Computed values

Crystal	System	Theory	Remark	Φ (with adsorbate) [eV]
bare TiN(100) surface	reacted HCOOH (split into CHO2 (on Ti) and H (on N)), surface coverage 0.86 nm⁻²	r²SCAN on r²SCAN+rVV10 geometries	other products may be lower	2.87
bare RuAl(110)	intact adsorbed SiMeCl3, coverage 1.00 per nm²	r²SCAN on r²SCAN+rVV10 geometries	at best metastable, as a reacted form is lower	4.03
bare Mo(110)	adsorbed product of the step Me* → CH2* + H* (earlier: Me is adsorbed alone), coverage 0.89 per nm²	r²SCAN on r²SCAN+rVV10 geometries	the product may have lower forms	4.45
clean W(110) surface	adsorbed product of the step RuCp2 → Ru(C5H5)* + C5H5*, surface coverage 0.88 nm⁻²	r²SCAN on r²SCAN+rVV10 geometries	the product may have lower forms	4.10
bare CoSi2(111), ending in a Si-Co-Si trilayer	reacted trisilylamine (split into H7NSi3 (on Co and Si), H (on Co) and H (on Co and Si)), coverage 0.91 per nm²	r²SCAN on r²SCAN+rVV10 geometries	other products may be lower	4.57
clean Ru(0001) surface	intact adsorbed MeNH2, surface coverage 0.99 nm⁻²	r²SCAN on r²SCAN+rVV10 geometries	-	4.10
Ir(111) slab with a p(2×2) array of O adatoms in threefold fcc positions (¼ monolayer)	intact adsorbed SiMe4, surface coverage 0.98 nm⁻²	r²SCAN on r²SCAN+rVV10 geometries	-	4.96
clean Rh(111) surface	intact adsorbed NF3, surface coverage 1.01 nm⁻²	r²SCAN on r²SCAN+rVV10 geometries	at best metastable, as a reacted form is lower	5.07
bare NiAl(110) surface	intact adsorbed NH, surface coverage 1.08 nm⁻²	r²SCAN on r²SCAN+rVV10 geometries	-	4.48
clean NiSi(010) (Pnma setting, b the shortest axis)	reacted SiI4 (split into I2Si (on Ni and Si) and 2 × I (on Ni and Si)), surface coverage 0.89 nm⁻²	r²SCAN on r²SCAN+rVV10 geometries	the thin slab distorts; the surface is metastable, as it has a lower form; other products may be lower	4.50
clean Cu(111) surface	intact adsorbed AlEt3, surface coverage 1.14 nm⁻²	r²SCAN on r²SCAN+rVV10 geometries	-	4.26
clean Al(111) surface	intact adsorbed Hf(NMe2)4, surface coverage 0.91 nm⁻²	r²SCAN on r²SCAN+rVV10 geometries	-	2.87
distorted form of the adsorbate-free c-TaN(100) surface	intact adsorbed N2O, surface coverage 0.65 nm⁻²	r²SCAN on r²SCAN+rVV10 geometries	the thin slab distorts; the surface is metastable, as it has a lower form; at best metastable, as a reacted form is lower	3.95
TiSi2(001) (Strukturbericht C54, clean surface)	reacted SiH2Cl2 (split into SiH2 (on Si and Ti) and 2 × Cl (on Ti)), surface coverage 0.64 nm⁻²	r²SCAN on r²SCAN+rVV10 geometries	the thin slab distorts; the surface is metastable, as it has a lower form; other products may be lower	4.45